Relaxed structures from a DFT study of Mn on Ga's site at the Ga core of the Lomer edge dislocation in GaAs (F-43m)

They can include metastable forms and reference structures, such as a clean host or a free molecule. Learned potentials proposed many of the starting structures, and made any amorphous part.

The defect in the dipole's cell (As280Ga279Mn, net moment 4 μB), relaxed in r2SCAN:
560
Lattice="19.9079 -20.1493 -2.0116 19.9108 20.1493 1.9971 0 0 16.0337" pbc="T T T"
Ga 19.948 -18.004 -0.007
As 22.041 -16.566 -0.008
As 18.071 -16.513 -0.008
Ga 20.439 -12.25 -0.008
Ga 24.43 -12.283 -0.009
Ga 16.545 -12.142 -0.006
Ga 12.632 -11.978 -0.006
As 26.506 -10.879 -0.01
As 18.532 -10.755 -0.007
As 22.452 -10.814 -0.009
As 10.617 -10.672 -0.005
As 14.639 -10.679 -0.006
Ga 8.642 -6.668 -0.003
Ga 12.613 -6.664 -0.006
Ga 16.509 -6.559 -0.007
Ga 20.366 -6.475 -0.008
Ga 24.377 -6.469 -0.01
Ga 28.468 -6.377 -0.011
Ga 32.584 -6.378 -0.012
As 10.628 -5.356 -0.004
As 6.733 -5.222 -0.003
As 14.52 -5.209 -0.007
As 18.363 -5.031 -0.008
As 22.319 -5.03 -0.009
As 26.356 -4.975 -0.01
As 34.696 -4.976 -0.012
As 30.526 -4.854 -0.011
Ga 9.399 -1.249 -0.004
Ga 11.863 -1.209 -0.005
Ga 5.563 -0.818 -0.001
Mn 15.48 -0.829 -0.006
Ga 19.661 -0.771 -0.007
Ga 1.545 -0.743 0
Ga 23.714 -0.704 -0.009
Ga 37.325 -0.699 -0.014
Ga 27.813 -0.622 -0.01
Ga 33.232 -0.621 -0.012
As 19.555 -19.406 1.997
Ga 18.29 -15.097 1.997
Ga 22.255 -15.142 1.996
As 20.327 -13.674 1.996
As 24.343 -13.736 1.995
As 16.475 -13.52 1.998
Ga 18.532 -9.361 1.997
Ga 22.455 -9.368 1.995
Ga 26.498 -9.39 1.995
Ga 30.524 -9.399 1.994
Ga 10.621 -9.327 1.998
Ga 14.631 -9.332 1.997
As 8.611 -8.013 1.999
As 12.631 -8.011 1.996
As 16.581 -7.932 1.997
As 20.473 -7.902 1.995
As 24.463 -7.928 1.995
As 28.511 -7.873 1.994
Ga 10.643 -4.021 1.998
Ga 6.853 -3.86 2.001
Ga 14.428 -3.833 1.992
Ga 18.162 -3.644 2.024
Ga 22.132 -3.601 1.996
Ga 26.221 -3.52 1.994
Ga 34.833 -3.52 1.992
Ga 30.527 -3.36 1.993
As 8.808 -2.514 2.005
As 12.466 -2.493 1.997
As 5.129 -2.211 2.002
As 16.178 -2.188 1.987
As 20.05 -2.161 2.001
As 24.058 -2.12 1.996
As 36.995 -2.118 1.991
As 28.222 -2.023 1.994
As 32.829 -2.024 1.992
Ga 8.176 1.919 2.007
Ga 12.963 1.956 2.01
Ga 4.051 2.099 2.004
Ga 17.13 2.063 1.993
Ga 21.178 2.135 1.994
Ga 25.122 2.203 1.995
Ga 35.922 2.205 1.99
Ga 28.789 2.68 1.994
Ga 32.257 2.681 1.992
As 10.576 3.146 2.017
As 6.234 3.471 2.002
As 14.961 3.464 2.004
As 19.068 3.55 1.986
As 23.057 3.628 1.994
As 26.765 3.93 1.993
As 34.28 3.931 1.991
As 30.523 4.277 1.993
Ga 8.594 7.728 2.003
Ga 12.628 7.72 2.001
Ga 16.707 7.861 1.997
Ga 20.698 7.892 1.995
Ga 24.596 8.006 1.995
Ga 28.512 8.172 1.993
As 10.614 9.247 2.001
As 14.629 9.264 1.999
As 18.686 9.333 1.998
As 22.607 9.39 1.995
As 26.504 9.471 1.994
Ga 24.648 13.586 1.995
Ga 16.767 13.68 1.999
Ga 20.778 13.673 1.997
As 18.827 15.122 1.998
As 22.791 15.112 1.996
Ga 19.95 -18.004 4.001
As 22.043 -16.566 4
As 18.073 -16.513 4.001
Ga 20.439 -12.251 4.001
Ga 24.43 -12.283 4
Ga 16.545 -12.143 4.002
Ga 12.631 -11.978 4.002
As 26.506 -10.878 4
As 18.531 -10.756 4.001
As 22.453 -10.814 3.999
As 10.617 -10.671 4.002
As 14.638 -10.679 4.001
Ga 8.641 -6.669 4.003
Ga 12.609 -6.667 3.998
Ga 16.501 -6.567 4.004
Ga 20.377 -6.488 4.006
Ga 24.378 -6.468 3.999
Ga 28.468 -6.376 3.998
Ga 32.584 -6.377 3.997
As 10.625 -5.355 4.002
As 6.731 -5.223 4.005
As 14.516 -5.213 3.994
As 18.37 -5.057 4.015
As 22.321 -5.03 4.001
As 26.357 -4.974 3.998
As 34.696 -4.976 3.996
As 30.526 -4.853 3.997
Ga 9.407 -1.23 4.007
Ga 11.842 -1.224 4.006
Ga 15.686 -0.851 3.998
Ga 5.557 -0.82 4.008
Ga 1.542 -0.743 4.008
Ga 19.688 -0.746 3.998
Ga 23.725 -0.7 3.999
Ga 37.325 -0.699 3.995
Ga 27.817 -0.621 3.998
Ga 33.233 -0.621 3.996
As 7.752 0.532 4.008
As 13.486 0.543 3.988
As 3.679 0.694 4.008
As 17.547 0.69 4.009
As 21.583 0.741 4.001
As 25.62 0.816 4
As 35.43 0.817 3.994
As 29.281 1.342 3.998
As 31.769 1.344 3.996
Ga 10.596 4.657 4.018
Ga 6.398 4.913 4.008
Ga 14.824 4.91 4.003
Ga 18.869 4.988 3.994
Ga 22.846 5.047 3.998
Ga 26.678 5.304 3.998
Ga 34.371 5.305 3.995
Ga 30.525 5.577 3.997
As 8.569 6.229 4.011
As 12.645 6.218 4.007
As 16.79 6.409 4.002
As 20.802 6.461 3.994
As 24.661 6.626 3.997
As 28.515 6.836 3.997
As 32.534 6.836 3.996
Ga 14.642 10.755 4.003
Ga 18.689 10.78 4.001
Ga 22.612 10.786 3.999
Ga 26.518 10.818 3.998
As 16.68 12.219 4.003
As 20.672 12.248 4.001
As 24.565 12.215 3.999
As 12.631 12.275 4.004
Ga 22.989 16.525 4.001
Ga 19.016 16.553 4.002
As 21.099 18.001 4.001
As 19.555 -19.405 6.005
Ga 18.29 -15.097 6.005
Ga 22.257 -15.143 6.004
As 20.328 -13.675 6.004
As 24.346 -13.738 6.003
As 16.475 -13.52 6.006
Ga 18.531 -9.363 6.006
Ga 22.457 -9.372 6.005
Ga 26.497 -9.388 6.003
Ga 30.524 -9.398 6.002
Ga 10.619 -9.327 6.005
Ga 14.627 -9.335 6.007
As 8.609 -8.013 6.007
As 12.629 -8.012 6.003
As 16.578 -7.936 6.007
As 20.475 -7.908 6.008
As 24.462 -7.927 6.003
As 28.511 -7.872 6.002
Ga 10.621 -4.025 6.008
Ga 6.848 -3.862 6.009
Ga 14.391 -3.864 6.007
Ga 18.162 -3.63 6.007
Ga 22.129 -3.597 6.004
Ga 26.22 -3.519 6.002
Ga 34.832 -3.52 6.001
Ga 30.526 -3.36 6.001
As 8.795 -2.51 6.007
As 12.445 -2.51 6.006
As 5.123 -2.213 6.011
As 16.113 -2.217 6.016
As 20.048 -2.149 6.005
As 24.057 -2.118 6.004
As 36.994 -2.118 5.999
As 28.222 -2.023 6.002
As 32.829 -2.024 6
Ga 8.186 1.915 6.011
Ga 13.052 1.905 6
Ga 4.054 2.098 6.012
Ga 17.174 2.097 6.008
Ga 21.189 2.143 6.004
Ga 25.128 2.205 6.004
Ga 35.923 2.205 5.998
Ga 28.792 2.68 6.002
Ga 32.259 2.681 6
As 10.612 3.113 6.008
As 6.24 3.468 6.011
As 14.989 3.469 6.008
As 19.094 3.58 6.007
As 23.066 3.634 6.005
As 26.769 3.932 6.003
As 34.281 3.932 6
As 30.525 4.277 6.001
Ga 8.594 7.728 6.014
Ga 12.631 7.721 6.009
Ga 16.709 7.863 6.007
Ga 20.697 7.89 6.001
Ga 24.596 8.005 6.002
Ga 28.512 8.172 6.001
As 10.615 9.247 6.01
As 14.63 9.265 6.008
As 18.688 9.333 6.006
As 22.607 9.388 6.001
As 26.504 9.471 6.001
Ga 24.647 13.584 6.004
Ga 16.768 13.679 6.007
Ga 20.777 13.672 6.005
As 18.827 15.121 6.006
As 22.79 15.111 6.005
Ga 19.95 -18.004 8.009
As 22.043 -16.566 8.008
As 18.072 -16.513 8.009
Ga 20.439 -12.252 8.009
Ga 24.432 -12.286 8.007
Ga 16.544 -12.144 8.01
Ga 12.629 -11.979 8.012
As 26.507 -10.878 8.005
As 18.531 -10.757 8.01
As 22.454 -10.818 8.007
As 10.617 -10.668 8.012
As 14.636 -10.681 8.011
Ga 8.636 -6.673 8.013
Ga 12.599 -6.674 8.011
Ga 16.499 -6.566 8.01
Ga 20.37 -6.48 8.008
Ga 24.376 -6.467 8.007
Ga 28.468 -6.376 8.006
Ga 32.583 -6.377 8.005
As 10.618 -5.359 8.012
As 6.729 -5.224 8.014
As 14.505 -5.227 8.011
As 18.359 -5.043 8.009
As 22.318 -5.028 8.008
As 26.356 -4.974 8.007
As 34.696 -4.976 8.005
As 30.526 -4.854 8.006
Ga 9.403 -1.236 8.012
Ga 11.838 -1.238 8.012
Ga 5.557 -0.82 8.015
Ga 15.677 -0.822 8.01
Ga 1.542 -0.743 8.016
Ga 19.689 -0.744 8.01
Ga 23.726 -0.699 8.008
Ga 37.325 -0.699 8.003
Ga 27.818 -0.621 8.007
Ga 33.233 -0.621 8.005
As 7.753 0.531 8.014
As 13.482 0.532 8.011
As 3.679 0.694 8.016
As 17.552 0.694 8.01
As 21.584 0.743 8.009
As 25.621 0.816 8.008
As 35.43 0.817 8.003
As 29.282 1.342 8.006
As 31.77 1.344 8.005
Ga 10.612 4.636 8.013
Ga 6.402 4.912 8.014
Ga 14.827 4.91 8.012
Ga 18.881 5.006 8.011
Ga 22.851 5.051 8.009
Ga 26.681 5.306 8.007
Ga 34.372 5.305 8.004
Ga 30.526 5.578 8.005
As 8.579 6.219 8.013
As 12.648 6.216 8.013
As 16.793 6.411 8.012
As 20.812 6.472 8.01
As 24.665 6.63 8.008
As 28.517 6.839 8.006
As 32.535 6.837 8.004
Ga 14.643 10.755 8.012
Ga 18.689 10.779 8.011
Ga 22.61 10.782 8.009
Ga 26.518 10.817 8.006
As 16.68 12.219 8.012
As 20.672 12.247 8.01
As 24.563 12.212 8.008
As 12.632 12.275 8.013
Ga 22.985 16.524 8.009
Ga 19.015 16.553 8.01
As 21.096 18.001 8.009
As 19.555 -19.406 10.014
Ga 18.29 -15.097 10.014
Ga 22.255 -15.143 10.013
As 20.326 -13.675 10.013
As 24.343 -13.737 10.012
As 16.474 -13.52 10.015
Ga 18.531 -9.363 10.013
Ga 22.457 -9.372 10.01
Ga 26.499 -9.39 10.01
Ga 30.524 -9.399 10.009
Ga 10.619 -9.327 10.019
Ga 14.627 -9.335 10.014
As 8.61 -8.012 10.02
As 12.629 -8.012 10.018
As 16.578 -7.937 10.013
As 20.476 -7.909 10.009
As 24.463 -7.929 10.01
As 28.511 -7.873 10.01
Ga 10.621 -4.026 10.017
Ga 6.848 -3.861 10.018
Ga 14.391 -3.865 10.014
Ga 18.162 -3.63 10.011
Ga 22.129 -3.597 10.013
Ga 26.22 -3.519 10.011
Ga 34.832 -3.52 10.009
Ga 30.526 -3.36 10.01
As 8.795 -2.51 10.017
As 12.446 -2.51 10.018
As 5.123 -2.213 10.019
As 16.113 -2.217 10.003
As 20.048 -2.149 10.014
As 24.057 -2.118 10.012
As 36.994 -2.118 10.007
As 28.222 -2.023 10.011
As 32.829 -2.024 10.009
Ga 8.186 1.915 10.017
Ga 13.052 1.905 10.022
Ga 4.054 2.098 10.02
Ga 17.173 2.097 10.013
Ga 21.189 2.143 10.014
Ga 25.128 2.205 10.013
Ga 35.923 2.206 10.007
Ga 28.792 2.681 10.01
Ga 32.259 2.681 10.009
As 10.612 3.113 10.017
As 6.24 3.468 10.018
As 14.989 3.469 10.016
As 19.094 3.579 10.015
As 23.066 3.634 10.014
As 26.769 3.932 10.011
As 34.281 3.932 10.009
As 30.525 4.278 10.01
Ga 8.594 7.728 10.013
Ga 12.631 7.721 10.016
Ga 16.709 7.863 10.016
Ga 20.698 7.89 10.02
Ga 24.597 8.006 10.013
Ga 28.513 8.174 10.01
As 10.615 9.247 10.016
As 14.63 9.265 10.016
As 18.688 9.333 10.017
As 22.607 9.389 10.016
As 26.504 9.472 10.012
Ga 24.646 13.584 10.012
Ga 16.767 13.679 10.016
Ga 20.776 13.672 10.014
As 18.826 15.121 10.015
As 22.788 15.111 10.013
Ga 19.948 -18.004 12.018
As 22.041 -16.566 12.017
As 18.071 -16.513 12.018
Ga 20.439 -12.251 12.017
Ga 24.43 -12.283 12.016
Ga 16.544 -12.142 12.019
Ga 12.631 -11.978 12.021
As 26.506 -10.879 12.014
As 18.531 -10.755 12.019
As 22.452 -10.814 12.016
As 10.617 -10.671 12.022
As 14.638 -10.678 12.02
Ga 8.642 -6.669 12.025
Ga 12.609 -6.667 12.023
Ga 16.502 -6.567 12.016
Ga 20.378 -6.488 12.011
Ga 24.379 -6.469 12.015
Ga 28.468 -6.376 12.014
Ga 32.583 -6.378 12.014
As 10.626 -5.356 12.023
As 6.733 -5.221 12.024
As 14.516 -5.214 12.026
As 18.37 -5.057 12.003
As 22.321 -5.031 12.015
As 26.357 -4.975 12.015
As 34.696 -4.976 12.013
As 30.526 -4.854 12.014
Ga 9.408 -1.23 12.017
Ga 11.842 -1.225 12.018
Ga 15.687 -0.853 12.022
Ga 5.557 -0.82 12.022
Ga 1.543 -0.743 12.024
Ga 19.687 -0.746 12.021
Ga 23.725 -0.7 12.017
Ga 37.325 -0.699 12.012
Ga 27.817 -0.621 12.015
Ga 33.233 -0.621 12.013
As 7.752 0.531 12.021
As 13.486 0.542 12.034
As 3.679 0.694 12.024
As 17.547 0.689 12.012
As 21.582 0.741 12.017
As 25.62 0.816 12.017
As 35.43 0.817 12.011
As 29.281 1.342 12.014
As 31.769 1.344 12.013
Ga 10.596 4.657 12.008
Ga 6.398 4.912 12.021
Ga 14.824 4.91 12.021
Ga 18.869 4.987 12.028
Ga 22.846 5.047 12.02
Ga 26.678 5.305 12.015
Ga 34.371 5.305 12.013
Ga 30.524 5.577 12.014
As 8.569 6.229 12.016
As 12.645 6.218 12.018
As 16.79 6.408 12.021
As 20.802 6.46 12.026
As 24.661 6.627 12.018
As 28.515 6.838 12.015
As 32.534 6.837 12.013
Ga 14.642 10.755 12.021
Ga 18.689 10.78 12.021
Ga 22.612 10.787 12.019
Ga 26.519 10.818 12.017
As 16.679 12.219 12.02
As 20.672 12.248 12.019
As 24.565 12.216 12.018
As 12.631 12.275 12.021
Ga 22.985 16.524 12.017
Ga 19.015 16.553 12.019
As 21.096 18.001 12.018
As 19.556 -19.406 14.022
Ga 18.29 -15.097 14.022
Ga 22.255 -15.142 14.021
As 20.326 -13.674 14.021
As 24.342 -13.736 14.02
As 16.475 -13.52 14.023
Ga 18.532 -9.361 14.022
Ga 22.455 -9.368 14.021
Ga 26.498 -9.39 14.019
Ga 30.524 -9.399 14.018
Ga 10.621 -9.327 14.026
Ga 14.631 -9.332 14.024
As 8.611 -8.013 14.028
As 12.631 -8.011 14.026
As 16.581 -7.932 14.024
As 20.473 -7.902 14.022
As 24.463 -7.928 14.019
As 28.511 -7.873 14.019
Ga 10.645 -4.021 14.027
Ga 6.854 -3.859 14.029
Ga 14.43 -3.833 14.027
Ga 18.161 -3.644 13.994
Ga 22.132 -3.601 14.02
Ga 26.22 -3.52 14.019
Ga 34.833 -3.52 14.017
Ga 30.526 -3.361 14.018
As 8.81 -2.514 14.018
As 12.467 -2.494 14.027
As 5.13 -2.211 14.028
As 16.177 -2.189 14.034
As 20.05 -2.161 14.018
As 24.058 -2.12 14.02
As 36.995 -2.118 14.016
As 28.222 -2.023 14.019
As 32.829 -2.024 14.017
Ga 8.177 1.919 14.022
Ga 12.961 1.955 14.012
Ga 4.052 2.099 14.028
Ga 17.128 2.061 14.028
Ga 21.177 2.135 14.024
Ga 25.123 2.203 14.021
Ga 35.922 2.205 14.015
Ga 28.789 2.68 14.018
Ga 32.257 2.681 14.018
As 10.576 3.146 14.009
As 6.234 3.471 14.027
As 14.961 3.463 14.02
As 19.067 3.548 14.037
As 23.057 3.628 14.024
As 26.765 3.93 14.019
As 34.28 3.932 14.017
As 30.522 4.277 14.018
Ga 8.594 7.727 14.024
Ga 12.628 7.72 14.024
Ga 16.707 7.861 14.026
Ga 20.698 7.892 14.025
Ga 24.596 8.006 14.021
Ga 28.512 8.172 14.02
As 10.614 9.247 14.025
As 14.629 9.264 14.025
As 18.686 9.333 14.025
As 22.607 9.39 14.022
As 26.504 9.471 14.021
Ga 24.649 13.587 14.022
Ga 16.767 13.68 14.024
Ga 20.777 13.673 14.023
As 18.827 15.122 14.023
As 22.791 15.112 14.022
As 7.764 0.535 16.031
As 17.483 0.618 16.029
As 3.682 0.695 16.033
As 13.402 0.663 16.028
As 21.558 0.729 16.026
As 25.611 0.814 16.025
As 35.43 0.817 16.02
As 29.278 1.342 16.023
As 31.766 1.343 16.022
Ga 10.598 4.652 16.03
Ga 6.397 4.913 16.031
Ga 14.82 4.902 16.028
Ga 18.87 4.993 16.027
Ga 22.845 5.048 16.026
Ga 26.677 5.304 16.024
Ga 34.371 5.305 16.021
Ga 30.524 5.577 16.022
As 8.57 6.227 16.03
As 12.644 6.217 16.029
As 16.786 6.405 16.028
As 20.803 6.463 16.027
As 24.661 6.627 16.024
As 28.514 6.836 16.023
As 32.534 6.836 16.021
Ga 14.642 10.755 16.029
Ga 18.688 10.78 16.028
Ga 22.612 10.786 16.026
Ga 26.518 10.818 16.025
As 16.679 12.219 16.028
As 20.672 12.248 16.027
As 24.565 12.215 16.025
As 12.631 12.275 16.029
Ga 22.989 16.525 16.026
Ga 19.017 16.553 16.027
As 21.099 18.001 16.026
